According to DFT-r2SCAN, MoTiAgO₆ (space group P1, #1) has a principal EFG component V_zz at the Mo site of 7.56 ×10²¹ V/m², an EFG asymmetry parameter η at the Mo site of 0.91, a Mo quadrupolar coupling magnitude of 4.02 MHz and a Mo NQR frequency ν_NQR (highest line) of 1.08 MHz. According to r²SCAN+rVV10, C₄H₇N₃O (space group P2₁/c, #14) has a principal EFG component V_zz at the O site of 15.9 ×10²¹ V/m², an EFG asymmetry parameter η at the O site of 0.93, an O quadrupolar coupling magnitude of 9.82 MHz and an O NQR frequency ν_NQR (highest line) of 2.63 MHz. At the DFT-r2SCAN level, Zn₁₆AgHf₂ (space group R3m, #160) shows a principal EFG component V_zz at the Ag site of -1.91 ×10²¹ V/m² and an EFG asymmetry parameter η at the Ag site of 0.00. At the r²SCAN+rVV10 level, SnInSe₃ (space group P1̄, #2) shows a principal EFG component V_zz at the In site of 6.49 ×10²¹ V/m², an EFG asymmetry parameter η at the In site of 0.30, an In quadrupolar coupling magnitude of 121 MHz, an In NQR frequency ν_NQR (highest line) of 20.1 MHz, a principal EFG component V_zz at the Sn site of 5.74 ×10²¹ V/m² and an EFG asymmetry parameter η at the Sn site of 0.69. At the r²SCAN+U level, NiBi₂O₆ (space group P4₂/mnm, #136) shows a principal EFG component V_zz at the Bi site of -13.6 ×10²¹ V/m², an EFG asymmetry parameter η at the Bi site of 0.74, a Bi quadrupolar coupling magnitude of 139 MHz, a Bi NQR frequency ν_NQR (highest line) of 22.1 MHz, a principal EFG component V_zz at the Ni site of -0.95 ×10²¹ V/m² and an EFG asymmetry parameter η at the Ni site of 0.63. At the r²SCAN+rVV10 level, C₉H₁₂N₄S₂ (space group Fdd2, #43) shows a principal EFG component V_zz at the S site of 22.2 ×10²¹ V/m², an EFG asymmetry parameter η at the S site of 0.51, a S quadrupolar coupling magnitude of 37.3 MHz and a S NQR frequency ν_NQR (highest line) of 19.5 MHz. According to r²SCAN+rVV10, Ba₂CN₂BrCl (space group Cm, #8) has a principal EFG component V_zz at the C site of -4.07 ×10²¹ V/m², an EFG asymmetry parameter η at the C site of 0.03, a principal EFG component V_zz at the Br site of 0.31 ×10²¹ V/m², an EFG asymmetry parameter η at the Br site of 0.26, a Br quadrupolar coupling magnitude of 2.28 MHz and a Br NQR frequency ν_NQR (highest line) of 1.15 MHz. According to DFT-r2SCAN, GaKAsH (space group P3m1, #156) has a principal EFG component V_zz at the K site of -0.068 ×10²¹ V/m², an EFG asymmetry parameter η at the K site of 0.00, a K quadrupolar coupling magnitude of 0.099 MHz, a K NQR frequency ν_NQR (highest line) of 0.050 MHz, a principal EFG component V_zz at the Ga site of -2.94 ×10²¹ V/m² and an EFG asymmetry parameter η at the Ga site of 0.00.